- InGa2Se4 (space group P-42m), +2.4% biaxial strain in the (100) plane, other dimensions held: BEEF-vdW mean density of states in a window of roughly ±0.2 eV centred on EF 0.360 states/eV per atom, average in-plane normal stress (+ tensile, − compressive) 1.201 GPa
- Ge6Si3C (space group No. 160), (0001) plane strained biaxially by +2.4%, remaining dimensions unchanged: vdW-DF mean density of states in a window of roughly ±0.2 eV centred on EF 0.062 states/eV per atom
- Hf6AlGaN (space group P3m1): r2SCAN meta-GGA mean density of states in a window of roughly ±0.2 eV centred on EF 0.820 states/eV per atom
- ScTa2Ga4 (space group No. 139), (001) plane strained biaxially by +1.5%, remaining dimensions unchanged: mBEEF mean density of states in a window of roughly ±0.2 eV centred on EF 0.384 states/eV per atom
- YRuPO (space group No. 129): r2SCAN+SOC mean density of states in a window of roughly ±0.2 eV centred on EF 0.273 states/eV per atom
- La4PTe2S (space group No. 10): HSE06 hybrid DFT mean density of states in a window of roughly ±0.2 eV centred on EF 0.346 states/eV per atom, GH 38.93 GPa, Young's modulus (Voigt–Reuss–Hill average) 98.03 GPa, ν (Hill average) 0.259, longitudinal wave speed cL in a polycrystal 4.439 km s⁻¹, transverse wave speed cT in a polycrystalline solid 2.532 km s⁻¹
- hcp elemental ruthenium: SCAN mean density of states in a window of roughly ±0.2 eV centred on EF 0.757 states/eV per atom, Fermi velocity averaged over the Fermi surface 6.802 10⁵ m/s
- Ta2W3Nb2 (space group R-3m): r2SCAN meta-GGA mean density of states in a window of roughly ±0.2 eV centred on EF 0.832 states/eV per atom, GH 60.22 GPa, Young's modulus (Voigt–Reuss–Hill average) 166.7 GPa, C11 319.1 GPa, C12 194.2 GPa, C13 210.1 GPa
- Ti5Co4Ag (space group P4/mmm), +1.5% uniaxial strain along [110]: DFT (PBEsol) (remark: doubtful) mean density of states in a window of roughly ±0.2 eV centred on EF 1.210 states/eV per atom, largest atomic spin magnetic moment 0.608 μB, total energy per atom referenced to zero strain 1.172 meV/atom
- NiAu2 (space group No. 12): r2SCAN meta-GGA mean density of states in a window of roughly ±0.2 eV centred on EF 0.568 states/eV per atom, DOS spin polarization near EF -49.04 %, largest atomic spin magnetic moment 0.669 μB
- Fe7Ni (space group No. 47), under biaxial strain of -2.25% in the (001) plane: r2SCAN+rVV10 mean density of states in a window of roughly ±0.2 eV centred on EF 0.513 states/eV per atom, DOS spin polarization near EF -49.18 %, largest atomic spin magnetic moment 3.006 μB
- CaNi3Si2 (space group No. 191), under biaxial strain of -2% in the (10-10) plane: WC mean density of states in a window of roughly ±0.2 eV centred on EF 0.607 states/eV per atom